Formula; Space group; System; Theory; Remark; Result
bixbyite In2O3; -; vanadium replacing In, charge-state-specific ground-state geometry; DD-r2SCAN; "the supercell may bias an open shell's anisotropy; not checked against measurements"; "lowest principal value of the elastic dipole (positive if it expands the crystal) (charge +1, Fermi level at the valence band top) -10.9 eV; middle principal value of the elastic dipole (positive if it expands the crystal) (charge +1, Fermi level at the valence band top) -10.3 eV; highest principal value of the elastic dipole (positive if it expands the crystal) (charge +1, Fermi level at the valence band top) -8.6 eV"
wurtzite AlN; P63mc; Mg on Al's site next to Si on Al's site, in its lowest form at each charge; HSE; not checked against measurements; "lowest principal value of the elastic dipole (positive if it expands the crystal) (charge 0) 0.5 eV; middle principal value of the elastic dipole (positive if it expands the crystal) (charge 0) 1.1 eV; highest principal value of the elastic dipole (positive if it expands the crystal) (charge 0) 2.6 eV"
MgO; Fm-3m; point defect In_i, in the lowest-lying minimum on its diffusion path; HSE; "a rival form or path lies close; not checked against measurements"; "lowest principal value of the elastic dipole (positive if it expands the crystal) (charge +1, Fermi level at the valence band top) 36.6 eV; middle principal value of the elastic dipole (positive if it expands the crystal) (charge +1, Fermi level at the valence band top) 36.6 eV; highest principal value of the elastic dipole (positive if it expands the crystal) (charge +1, Fermi level at the valence band top) 45.6 eV"
HfO2; Pca21; H_i–C_O pair, charge-state-specific ground-state geometry; DD-r2SCAN; not checked against measurements; "lowest principal value of the elastic dipole (positive if it expands the crystal) (charge -1, Fermi level at the valence band top) 7.2 eV; middle principal value of the elastic dipole (positive if it expands the crystal) (charge -1, Fermi level at the valence band top) 10.9 eV; highest principal value of the elastic dipole (positive if it expands the crystal) (charge -1, Fermi level at the valence band top) 14.4 eV"
monoclinic ZrO2; P21/c; interstitial Ar, in the lowest form on its migration path; r²SCAN; not checked against measurements; "lowest principal value of the elastic dipole (positive if it expands the crystal) (charge 0) 11.9 eV; middle principal value of the elastic dipole (positive if it expands the crystal) (charge 0) 15.3 eV; highest principal value of the elastic dipole (positive if it expands the crystal) (charge 0) 16.9 eV"
low quartz (SiO2); -; point defect Zn_Si, charge-state-specific ground-state geometry; HSE; not checked against measurements; "lowest principal value of the elastic dipole (positive if it expands the crystal) (charge -2, Fermi level at the valence band top) 0.1 eV; middle principal value of the elastic dipole (positive if it expands the crystal) (charge -2, Fermi level at the valence band top) 0.2 eV; highest principal value of the elastic dipole (positive if it expands the crystal) (charge -2, Fermi level at the valence band top) 6.8 eV"
wurtzite GaN; P63mc; P on N's site, in its lowest form at each charge; DD-r2SCAN; not checked against measurements; "lowest principal value of the elastic dipole (positive if it expands the crystal) (charge +1, Fermi level at the valence band top) 14.4 eV; middle principal value of the elastic dipole (positive if it expands the crystal) (charge +1, Fermi level at the valence band top) 20.0 eV; highest principal value of the elastic dipole (positive if it expands the crystal) (charge +1, Fermi level at the valence band top) 21.6 eV"
4H-SiC; -; V_C–B_Si pair, charge-state-specific ground-state geometry; HSE; not checked against measurements; "lowest principal value of the elastic dipole (positive if it expands the crystal) (charge +1, Fermi level at the valence band top) -14.3 eV; middle principal value of the elastic dipole (positive if it expands the crystal) (charge +1, Fermi level at the valence band top) -14.3 eV; highest principal value of the elastic dipole (positive if it expands the crystal) (charge +1, Fermi level at the valence band top) -0.6 eV"
MnP-type NiSi; Pnma; V_Ni–Al_Ni pair, in the lowest-lying minimum on its diffusion path; r²SCAN; "a rival form or path lies close; not checked against measurements"; "lowest principal value of the elastic dipole (positive if it expands the crystal) 0.5 eV; middle principal value of the elastic dipole (positive if it expands the crystal) 2.8 eV; highest principal value of the elastic dipole (positive if it expands the crystal) 5.4 eV"
alpha-Al2O3; R-3c; interstitial Co, in its lowest form at each charge; HSE; not checked against measurements; "lowest principal value of the elastic dipole (positive if it expands the crystal) (charge +3, Fermi level at the valence band top) 5.9 eV; middle principal value of the elastic dipole (positive if it expands the crystal) (charge +3, Fermi level at the valence band top) 5.9 eV; highest principal value of the elastic dipole (positive if it expands the crystal) (charge +3, Fermi level at the valence band top) 46.0 eV"
diamond cubic Si; Fd-3m; interstitial N next to interstitial N, in its lowest form at each charge; r²SCAN; -; "lowest principal value of the elastic dipole (positive if it expands the crystal) (charge 0) -3.9 eV; middle principal value of the elastic dipole (positive if it expands the crystal) (charge 0) 5.8 eV; highest principal value of the elastic dipole (positive if it expands the crystal) (charge 0) 22.4 eV"
sinoite (Si2N2O); -; O_N–F_O pair, charge-state-specific ground-state geometry; HSE; not checked against measurements; "lowest principal value of the elastic dipole (positive if it expands the crystal) (charge 0) -11.9 eV; middle principal value of the elastic dipole (positive if it expands the crystal) (charge 0) -5.9 eV; highest principal value of the elastic dipole (positive if it expands the crystal) (charge 0) 6.5 eV"